Computed values

* InO<sub>8</sub>V<sub>3</sub> [Pnnm]: DFT (r2SCAN) net magnetic moment 0.17 μB/atom
* O<sub>6</sub>Pb<sub>2</sub>RuZr [Pmm2]: DFT (PBE) net magnetic moment 0.19 μB/atom
* Ca<sub>3</sub>Pb [Pm-3m], -1% biaxial strain in the (110) plane: DFT (PBEsol) energy relative to the unstrained cell 1.587 meV/atom, mean in-plane stress, positive in tension -0.764 GPa
* Mg2SnSiAs4 [I-4]: hybrid DFT (HSE06) theoretical band gap 1.84 eV